Computed values

1. amorphous SiO2 with 4.1 OH per nm², reaction O-H* + O-Al(OH)2* → (O)2Al(OH)* + H2O (condensation; following O-H* + AlMe3 → O-AlMe2* + CH4 and then O-AlMe2* + H2O → O-AlMe(OH)* + CH4 and then O-AlMe(OH)* + H2O → O-Al(OH)2* + CH4; the grafted Al is bonded to one O and one OH of the surface), 1.45 nm² cell: HSE06-D3(BJ)//r²SCAN+rVV10 (remark: one patch of a glass that a learned potential made) vacuum-aligned lowest empty level of the slab after reaction and purge of any gaseous product -1.89 eV
2. Si(100)-(2×1), with one H on each dimer atom, reaction Si-H* + TaCl5 → Si-Cl* + TaHCl4 (ligand's swap with surface hydrogen), 1.18 nm² cell: HSE06-D3(BJ)//r²SCAN+rVV10 (remark: its k-points omit Γ, so the gap may be too wide) vacuum-aligned lowest empty level of the slab after reaction and purge of any gaseous product -3.61 eV
3. unpassivated surface of amorphous Al₂O₃, etch step *Al + *OH + HBr(g) → *Al-Br + H2O(g) (HBr turning OH into H2O; once the site has reacted with 1 HBr), at a site with one Al that starts bonded to O at 1.78, O at 1.78, O at 1.86, O at 1.89 and O at 1.90 Å, 1.11 nm² cell: HSE06-D3(BJ)//r²SCAN+rVV10 (remark: one patch of a glass that a learned potential made) lowest unoccupied eigenvalue of the reacted slab, referenced to the vacuum level, with no gas-phase products present -3.07 eV
4. germanium (100)-(2×1) surface whose dimers each carry one OH and one H, with OH always on the same side of the row, etch step (*Ge)2(*GeH)Ge(OH) + HF(g) → (*Ge)2(*GeH)GeF + H2O(g) (HF replacing OH), the Ge atom with initial neighbours O 1.80 Å, Ge 2.44 Å, Ge 2.45 Å, Ge 2.52 Å, cleaving its 1.80 Å bond, 1.28 nm² slab cell: r²SCAN+rVV10 (remark: its k-points omit Γ, so the gap may be too wide) lowest unoccupied eigenvalue of the reacted slab, referenced to the vacuum level, with no gas-phase products present -3.95 eV
5. (110) surface of GaP, otherwise clean, reaction H* + H* → H2(g) (recombinative desorption) at two bonded surface atoms (Ga-H and P-H), simulation box cross-sectional area: 1.25 nm2: HSE06-D3(BJ)//r²SCAN+rVV10 (remark: its k-points omit Γ, so the gap may be too wide) vacuum-aligned lowest empty level of the slab after reaction and purge of any gaseous product -3.70 eV